Calculated properties

r2SCAN+rVV10 predicts that Sm(NH2SO3)3·2H2O [P-1] has a S 3p electron count per atom (filled states) of 1.3, an occupied S 3p band centre relative to the VBM of -6.28 eV, an O 2p electron count per atom (filled states) of 4.9 and an occupied O 2p band centre relative to the VBM of -2.79 eV. DFT (r2SCAN) predicts that Cr2Mn3Ga [P4/mmm] has a Cr 3d electron count per atom (filled states) of 5.1, an occupied Cr 3d band center relative to the Fermi level of -2.70 eV, a Mn 3d electron count per atom (filled states) of 5.6, an occupied Mn 3d band center relative to the Fermi level of -3.55 eV, a Ga 4s electron count per atom (filled states) of 1.3 and an occupied Ga 4s band center relative to the Fermi level of -7.32 eV. DFT (r2SCAN) gives AgMgCr4Se8 [F-43m] an Ag 4d electron count per atom (filled states) of 9.7, an occupied Ag 4d band center relative to the Fermi level of -3.65 eV, a Cr 3d electron count per atom (filled states) of 4.7, an occupied Cr 3d band center relative to the Fermi level of -1.97 eV, a Se 4p electron count per atom (filled states) of 4.7 and an occupied Se 4p band center relative to the Fermi level of -2.70 eV. DFT (r2SCAN) gives Pd2Pt2Cu3 [C2/m] a Pd 4d electron count per atom (filled states) of 9.3, an occupied Pd 4d band center relative to the Fermi level of -2.79 eV, a Pt 5d electron count per atom (filled states) of 9.1, an occupied Pt 5d band center relative to the Fermi level of -2.89 eV, a Cu 3d electron count per atom (filled states) of 9.7 and an occupied Cu 3d band center relative to the Fermi level of -2.33 eV. r2SCAN+rVV10 gives Y2RhBi [P2_1/m] an Y 4d electron count per atom (filled states) of 1.9, an occupied Y 4d band center relative to the Fermi level of -2.14 eV, a Rh 4d electron count per atom (filled states) of 8.5, an occupied Rh 4d band center relative to the Fermi level of -2.24 eV, a Bi 6s electron count per atom (filled states) of 1.6 and an occupied Bi 6s band center relative to the Fermi level of -11.33 eV. DFT (r2SCAN) gives CuAu5Bi4 [I4] a Bi 6p electron count per atom (filled states) of 3.2 and an occupied Bi 6p band center relative to the Fermi level of -3.34 eV. DFT (r2SCAN) gives BaSrMgGa [F-43m] a Ba 5p electron count per atom (filled states) of 6.0, an occupied Ba 5p band center relative to the Fermi level of -13.80 eV, a Ga 4s electron count per atom (filled states) of 1.7, an occupied Ga 4s band center relative to the Fermi level of -5.46 eV, a Ga 4p electron count per atom (filled states) of 3.3 and an occupied Ga 4p band center relative to the Fermi level of -0.83 eV. r2SCAN+U predicts that Sr2UNpO6 [P21/c] has a U 6d electron count per atom (filled states) of 1.5, an occupied U 6d band centre relative to the VBM of -5.10 eV, a U 5f electron count per atom (filled states) of 2.8, an occupied U 5f band centre relative to the VBM of -1.37 eV, a Np 6d electron count per atom (filled states) of 1.5 and an occupied Np 6d band centre relative to the VBM of -5.09 eV. DFT (r2SCAN) predicts that SrEuSi2N4 [I-4] has a Eu 5d electron count per atom (filled states) of 1.0, an occupied Eu 5d band centre relative to the VBM of -4.34 eV, a Eu 4f electron count per atom (filled states) of 7.0, an occupied Eu 4f band centre relative to the VBM of -0.12 eV, a Si 3p electron count per atom (filled states) of 1.2 and an occupied Si 3p band centre relative to the VBM of -6.59 eV. DFT (r2SCAN) predicts that La6CoRh2Pt [R3] has a Rh 4d electron count per atom (filled states) of 8.3, an occupied Rh 4d band center relative to the Fermi level of -2.71 eV, a Pt 5d electron count per atom (filled states) of 8.9 and an occupied Pt 5d band center relative to the Fermi level of -3.84 eV. DFT (r2SCAN) gives Sc2Pd2Ga3Ge [Cm] a Sc 3d electron count per atom (filled states) of 1.8, an occupied Sc 3d band center relative to the Fermi level of -2.12 eV, a Pd 4d electron count per atom (filled states) of 9.2, an occupied Pd 4d band center relative to the Fermi level of -4.00 eV, a Ga 4s electron count per atom (filled states) of 1.1 and an occupied Ga 4s band center relative to the Fermi level of -7.09 eV. DFT (r2SCAN) predicts that Hf4AuAlN2 [P-6m2] has a N 2p electron count per atom (filled states) of 4.0 and an occupied N 2p band center relative to the Fermi level of -5.67 eV.